According to WC, the (100) surface of beryllium zinc sulfide (BeZnS2) (space group Pna21) (6.2 Å film) has an EA of 3.16 eV.
According to LDA, neutral sodium on the magnesium site (Na_Mg) in sodium magnesium iridium hydride (NaMgIrH6) (space group F-43m) (36-atom cell, from the pure elements) (remark: doubtful: it includes the strain energy of another functional's geometry) has a formation energy of 2.32 eV.
According to PET-OMat-S (machine-learned potential), Ti3In2 intermetallic (space group R-3m) has a wavenumber of the lowest-lying optical phonon at the Brillouin zone centre (negative if imaginary) of 112.4 1/cm.
According to HISS, Hf substituting for Ta in Ta2W3Mo2 (space group C2/m) (1 in 8) has an electronic density of states near the Fermi level (within about 0.4 eV) of 0.453 states/eV per atom.
According to PBEsol, an atomically thin sheet of rhodium aluminum chloride (RhAlCl6) has an ionization potential (IP) of 6.79 eV.
According to r2SCAN+SOC, the (10-10) surface of SnBr2 (space group P63/m) (14.3 Å film) (remark: doubtful: it includes the strain energy of another functional's geometry) has a surface energy per unit area of 0.06 J m-2.
At the HSE06 level, the (11-20) surface of La6Co2Pd (space group P-31m) (3.5 Å film) (remark: doubtful: it includes the strain energy of another functional's geometry) shows a surface energy per unit area of 0.82 J m-2.
According to HSE06, a neutral Cs interstitial in Cs2IrPdO6 (space group P-3m1) (30-atom cell) (remark: not the ground state; doubtful: the cell's symmetry or starting geometry may have kept it from a lower structure) has a calculated energy gap between occupied and unoccupied states of 0.080 eV.
At the PBEsol level, a cobalt-for-aluminum substitution (Co_Al) (site 3 of 3) in FeAl6 intermetallic (space group Cmcm) (1 in 24) shows a substitution energy E_sub of 0.08 eV.
At the MACE-MPA-0 (machine-learned potential) level, the neutral titanium vacancy (V_Ti) in TiNi4Au intermetallic (space group F-43m) (24-atom cell, from the pure elements) shows a formation energy of 3.89 eV.
At the r2SCAN+SOC level, the (001) surface of tantalum titanium carbide (TaTi4C5) (space group I4/m) (4.3 Å film) (remark: doubtful: it includes the strain energy of another functional's geometry) shows a surface energy per unit area of 1.97 J m-2.
According to mBEEF, the neutral arsenic vacancy (V_As) (site 1 of 7) in ordered AlAs0.875Sb0.125 (space group Cm) (48-atom cell) has a calculated largest E_g near the Fermi energy of 0.530 eV and a calculated energy gap between occupied and unoccupied states of 0.000 eV.
At the PET-OMat-S (machine-learned potential) level, the (001) surface of titanium manganese antimonide (TiMnSb) (space group P4/nmm) (6.0 Å film) shows a surface energy per unit area of 0.39 J m-2.
At the r2SCAN level, HfNi3Zn2 (space group P-3m1) shows an electronic density of states near the Fermi level (within about 0.4 eV) of 0.590 states/eV per atom.
At the vdW-DF3-opt1 level, a (11-20) thin film of lanthanum scandium phosphide (LaScP2) (about 12 Å thick (on the ordered crystal's own axes), with Y for the outermost La) shows an electronic density of states near the Fermi level (within about 0.2 eV) of 0.359 states/eV per atom.
At the PBEsol level, double perovskite Ca2NiWO6 (010) (8.3 Å film) shows a calculated electronic band gap of 0.23 eV.
According to r2SCAN, a neutral Pd vacancy in Ti4Pd4Zn (space group I4/mmm) (27-atom cell, from the pure elements) has a formation energy of 2.33 eV.
According to PBEsol+DMFT, the (010) surface of Co2Pt2Cu (space group Imm2) (3.6 Å film) has a max. long-lived d moment (PM state) of 1.831 μ_B and an instantaneous d-shell moment (maximum over sites) of 1.982 μ_B.
According to HISS, neutral molybdenum on the iridium site (Mo_Ir) in Mo2Ir3Rh3 intermetallic (space group P-6m2) (24-atom cell) has an electronic density of states near the Fermi level (within about 0.4 eV) of 0.470 states/eV per atom.
At the HSE06 level, a zirconium-for-titanium substitution (Zr_Ti) (site 1 of 2) in copper titanium oxide (Cu2Ti3O8) (space group C2/m) (1 in 6) (remark: not the ground state) shows a calculated largest E_g near the Fermi energy of 3.101 eV, a calculated energy gap between occupied and unoccupied states of 3.101 eV, a cell spin magnetic moment of 4 μ_B and a maximum local spin moment of 0.768 μ_B.
At the r2SCAN+rVV10 level, LaNi2Zn5 (space group Immm) shows an electronic density of states near the Fermi level (within about 0.2 eV) of 0.510 states/eV per atom.
According to mTASK, NaSr2O6At (space group Fm-3m) has a m_e* of 0.63 m0.
According to r2SCAN, a neutral Ti vacancy in TiTa3Nb2C3 (space group P3m1) (36-atom cell) has an electronic density of states near the Fermi level (within about 0.4 eV) of 0.430 states/eV per atom.
According to PBEsol, a chromium-for-tin substitution (Cr_Sn) in orthorhombic SrSnO3 (space group Pnma) (1 in 8) has a calculated energy gap between occupied and unoccupied states of 0.016 eV.
At the r2SCAN level, a neutral Hf-on-Al antisite (site 1 of 4) in Hf3WAl8 (space group Cm) (36-atom cell) shows a mean radial displacement of the defect's first coordination shell (positive outward) of 0.052 angstrom and a maximum change in position of a host atom of 0.071 angstrom.
At the PBEsol level, a (010) thin film of Ca3PdCu intermetallic (about 8 Å thick (on the ordered crystal's own axes), with La for the outermost Ca) shows a workfunction of 2.80 eV.
At the HSE06 level, barium tin telluride (BaSn2Te3) (space group P-3m1) (remark: doubtful: it includes the strain energy of another functional's geometry) shows a formation energy per atom of -0.80 eV atom⁻¹.
At the r2SCAN level, the (11-20) surface of lead sulfide (PbS) (space group P63/mmc) (4.1 Å film) shows a mean nearest-neighbor separation of 2.721 angstrom, a slab thickness between the outermost nuclei of 1.687 angstrom and a shortest nearest-neighbor distance of 2.721 angstrom.
At the optB86b-vdW level, In3AlAsSb3 (space group C2) shows a calculated energy gap between occupied and unoccupied states of 0.061 eV.
At the r2SCAN level, the (101) surface of Ba9In4 intermetallic (space group I4/m) (10.8 Å film) shows an electronic density of states near the Fermi level (within about 0.2 eV) of 0.884 states/eV per atom.
At the r2SCAN+SOC level, a lead-for-tin substitution (Pb_Sn) in Nb6MoSn intermetallic (space group Pm-3) (1 in 4) shows a substitution energy E_sub of 0.97 eV.
At the r2SCAN level, Ta substituting for Ca in CaCo5 (space group P6/mmm) (1 in 6) shows an electronic density of states near the Fermi level (within about 0.4 eV) of 0.851 states/eV per atom, a spin polarization ratio near the Fermi energy of -62.70 %, a cell spin magnetic moment of 50.46 μ_B and a maximum local spin moment of 1.910 μ_B.